First-principles data

GeHf3O8 (#215)
functional: r2SCAN, of the electrons alone, at long wavelengths
Δn: 0.000
n: 2.140

N4NbTi3 (#194), spin-orbit: if heavy
functional: anisotropic Eliashberg theory in r2SCAN
anisotropic Migdal–Eliashberg critical temperature T_c (r²SCAN, SOC-corrected where applicable): 17.6 K

In5As3Se3 (Pmm2), (110) surface
functional: r2SCAN+rVV10
surface energy: 0.68 J/m²

K4Pt (#124)
functional: r2SCAN+rVV10
mass per unit volume: 2.39 g/cm3
energy of cohesion: 1.89 eV per atom
density of states at the Fermi level: 0.49 per eV per atom

IrSbSe (#31), wavelength: 980, thickness: 1000, diameter: 20, bias: 1, gap: HSE06, bands: hse06
functional: AMSET (on HSE06's bands)
electron mobility in the photodiode: 210.3 cm²/(V s)
mobility μ_p of holes in the photodiode material: 271.4 cm²/(V s)

BaSr3In5Ga3Ge15 (R3), (11-20) surface
functional: r2SCAN
remark: perhaps lowered by a distortion
surface energy: 0.69 J/m²

CeHf2O6 (#162)
functional: r2SCAN
total magnetic moment per atom: 0.00 μB/atom

Ag2FeO12P3Zn2 (#15)
functional: r2SCAN+U
shear modulus of elasticity: 45 GPa
Young's modulus (Y): 122 GPa

AgInSeTe (#24)
functional: r2SCAN
total magnetic moment per atom: 0.00 μB/atom

Na2CaCrRe2B6P12 (Cm), (110) surface, no spin
functional: r2SCAN
remark: may be polar
surface energy: 1.71 J/m²

AlP (aluminum phosphide) (#136), (201) slab
functional: r2SCAN+rVV10
surface energy: 1.03 J/m²

N3TiV5 (#8)
functional: r2SCAN
shear modulus of elasticity: 144 GPa
Young's modulus (Y): 368 GPa

GeSnTe2 (#160), temperature: 300, bands: hse06, carriers: holes, doping: 19
functional: r2SCAN's bands fitted to HSE06's (with spin-orbit coupling)
E_CBM − E_VBM of the bands used (HSE06+SOC): 0.34 eV

V2O5 (vanadium pentoxide) (#11)
functional: r2SCAN+U
ΔE_f: -2.26 eV per atom
measured: V2O5 (Pmmn): formation enthalpy -370.6 kcal/mol (298.15 K)

N2ScZr (#166)
functional: r2SCAN+rVV10, from the optical spectrum
Drude plasma frequency: 6.59 eV

Magnéli phase O9Ti5
functional: r2SCANh
total magnetic moment per atom: 0.00 μB/atom